## monoclinic GaSnTi₄ (C2/m)
DFT-r2SCAN results
energy of formation: -0.37 eV/atom

## orthorhombic CdCsLiSeTe (C222₁)
DFT-PBEsol results
mean electronic relative permittivity: 5.713
long-wavelength refractive index (mean over directions): 2.390

## tetragonal InSn (P4/mmm), P = 4 GPa
PBEsol+D3(BJ)-ATM results
volume: 23.5 Å³/atom

## tetragonal Al₄CoMn (P4/mmm)
DFT (LDA) results
net moment: 0.20 μB/atom

## hexagonal C₂Hf₄InMg (P-6m2)
DFT-r2SCAN results
energy of formation: -0.70 eV/atom

## orthorhombic Al₃Pt₅ (Cmmm)
MN12-SX results
density of states within about 0.2 eV of the Fermi level: 0.233 states/eV per atom

## monoclinic S₃Sb₆Se₂Te₄ (Cm), P = 4.5 GPa
PET-OMat-S+D3(BJ) (machine-learned potential) results
volume: 25.6 Å³/atom

## orthorhombic Al₄As₅Ga (Imm2)
AM05 results
remark: doubtful
mean electron mass: 0.32 m_e

## monoclinic Na₃O₈P₂Y (C2/m)
DFT-r2SCAN results
mean distance from the Y site to its 6 nearest neighbours: 2.270 Å

## hexagonal OSrTeZn (P6₃mc)
MACE-MPA-0 (machine-learned potential) results
elastic constant C44: 15.63 GPa
Poisson's ratio (Hill average): 0.291
longitudinal speed of sound in a polycrystal: 3.680 km/s
transverse speed of sound in a polycrystal: 1.996 km/s
elastic Debye temperature: 229.9 K

## orthorhombic AlSi₂Zr₂ (Immm)
MACE-MPA-0 (machine-learned potential) results
bulk modulus: 135 GPa

## rhombohedral Al₂BiLiO₆ (R3)
DFT-r2SCAN results
remark: doubtful
hole mass (harmonic mean over directions): 1.871 m_e

## FrScS2 (P63/mmc)
DFT-PBEsol results
volume: 25.6 Å³/atom

## rhombohedral C₂CdN₄Zn (R-3m), superlattice, 1/1 stacking
DFT (LDA) results
remark: doubtful: it includes the strain energy of another functional's geometry
energy of formation: -0.14 eV/atom

## Ba2GaTaO6 (Fm-3m)
PET-MAD-S 1.6 (machine-learned potential) results
longitudinal speed of sound in a polycrystal: 6.117 km/s
transverse speed of sound in a polycrystal: 3.519 km/s
elastic Debye temperature: 493.3 K

## tetragonal Co₂P₂Y (I4/mmm), -0.8% (100) biaxial strain
OFR2 results
density of states within about 0.2 eV of the Fermi level: 0.377 states/eV per atom
spin polarisation near the Fermi level: 4.88 %
largest spin moment on one atom: 0.675 μB
energy relative to the unstrained cell: 2.217 meV/atom
mean in-plane stress, positive in tension: -2.767 GPa

## rhombohedral Pb₃S₄Sn (R-3m), -1.2% (0001) biaxial strain
DFT-HSE06 results
volume: 25.8 Å³/atom

## Al3NP2 (Imm2), at 10 GPa
vdW-DF2 results
volume: 16.0 Å³/atom

## cubic AlCo₄Nb (F-43m), -1.5% [001] uniaxial strain
SG4 results
density of states within about 0.2 eV of the Fermi level: 1.220 states/eV per atom
energy relative to the unstrained cell: 1.954 meV/atom
uniaxial stress, positive in tension: -3.420 GPa

## rhombohedral CaGa₂O₇P₂ (R32)
OFR2 results
energy of formation: -2.03 eV/atom

## SrAuAl3 (I4mm)
PET-OMAD-S (machine-learned potential) results
lowest optical phonon at the zone centre (negative if imaginary): 92.64 cm⁻¹

## trigonal N₆Ti₂VZr₃ (P-3m1), at the lattice parameters of HfZr₃Ti₂N₆
r2SCAN+SOC results
density of states within about 0.4 eV of the Fermi level: 0.509 states/eV per atom

## TaRu5Si4 (P4/mmm)
DFT-r2SCAN results
theoretical band gap: 0.00 eV

## Lu4Se3O4 (Amm2)
r2SCAN+D3(BJ)-ATM results
energy of formation: -3.07 eV/atom

## CaTaP2 (R-3m)
DFT-HSE06 results
density of states within about 0.2 eV of the Fermi level: 0.444 states/eV per atom
mean Fermi velocity: 5.190 10⁵ m/s

## rhombohedral C₂SiTi (R3m)
SCAN+rVV10 results
remark: doubtful
hole mass (harmonic mean over directions): 0.763 m_e

## tetragonal Ta₃Ti₂ (I4/mmm)
DFT-r2SCAN results
volume: 17.6 Å³/atom

## HfSi3O8 (Immm)
PET-OMAD-S (machine-learned potential) results
volume: 9.0 Å³/atom

## monoclinic Mo₆NbTaTi₄ (Cm)
r2SCAN+rVV10 results
density of states within about 0.4 eV of the Fermi level: 0.865 states/eV per atom

## rhombohedral CsS₂Y (R3m)
SevenNet-0 (machine-learned potential) results
volume: 29.8 Å³/atom

## orthorhombic CN₃Nb₄ (Pmm2)
DFT-PBEsol results
bulk modulus: 324 GPa

## orthorhombic FeMnNb₄Ta₄ (Cmmm)
MACE-MPA-0 (machine-learned potential) results
volume: 16.8 Å³/atom